Task: estimate the r2SCAN+rVV10 result for Al/Nb co-substituted Pca2₁ HfO2 (Al on 3.12% of cation sites, Nb on 3.12% of cation sites) (σ = 0, single SQS configuration, Hf30AlNbO64).
Answer: average AIM (Bader) charge of Al 2.60 e, average AIM (Bader) charge of Hf 2.73 e, average AIM (Bader) charge of Nb 2.88 e and average AIM (Bader) charge of O -1.37 e

Task: estimate the r2SCAN+rVV10 result for wurtzite Al0.75Sc0.25N:O with 12.5% anion-site substitution and 4.17% of cation sites vacant for charge compensation (σ = 0, single SQS configuration, Al34Sc12N42O6).
Answer: average AIM (Bader) charge of Al 2.50 e, average AIM (Bader) charge of Sc 1.91 e, average AIM (Bader) charge of N -2.33 e and average AIM (Bader) charge of O -1.67 e